Simulation summary

1. Pt3Al in I4/mcm, no. 140: PET-OMat-S (machine-learned potential) energy relative to the P4/mbm phase 2.99 meV atom⁻¹
2. cubic SrHfO3 in Pm-3m, no. 221: r²SCAN energy relative to the P4/mbm phase 19.67 meV atom⁻¹